[r2SCAN+rVV10] wurtzite Ga0.75Sc0.25N doped with 12.5% Y on the cation sites, single-domain, fully relaxed Ga30Sc12Y6N48 supercell, one special quasi-random structure (remark: not checked against measurements): piezoelectric stress coefficient e33 = 2.24 C m⁻², piezoelectric stress coefficient e31 = -0.63 C m⁻², piezoelectric stress coefficient e15 = -0.26 C m⁻², substrate-clamped piezoelectric coefficient (e31,f) = -2.00 C m⁻²
[r2SCAN+rVV10] wurtzite GaN doped with 50% Sc on the cation sites, (0001) film, -3% biaxial strain, one Ga24Sc24N48 SQS, single-domain (remark: not checked against measurements): piezoelectric stress coefficient e33 = 1.37 C m⁻², piezoelectric stress coefficient e31 = -0.66 C m⁻², piezoelectric stress coefficient e15 = -0.37 C m⁻², substrate-clamped piezoelectric coefficient (e31,f) = -1.47 C m⁻²
[r2SCAN] polar orthorhombic HfO2 whose cation sites are 12.5% Gd and 6.25% Si, with 3.12% of the O sites vacant to compensate, cell and ions relaxed to zero stress, single Hf26Gd4Si2O62 SQS cell, single-domain state, 1 along the long axis, 3 along P measured from the fluorite phase (remark: not checked against measurements; the polar phase is strongly distorted; functionals disagree widely): piezoelectric stress coefficient e33 = -1.01 C m⁻²
[PBEsol] polar Pca2₁ phase of Hf0.5Zr0.5O2 with 3.12 cat.% Ba and compensating vacancies on 1.56% of O sites, single-domain (111) epitaxial film at -2% in-plane biaxial strain, single Zr16Hf15BaO63 SQS, 1 ∥ long axis, 3 ∥ polarization defined relative to the fluorite phase (remark: not checked against measurements): piezoelectric stress coefficient e33 = -2.03 C m⁻², piezoelectric stress coefficient e31 = -1.23 C m⁻², piezoelectric stress coefficient e32 = -1.96 C m⁻², piezoelectric stress coefficient e15 = -0.16 C m⁻², piezoelectric stress coefficient e24 = 0.70 C m⁻²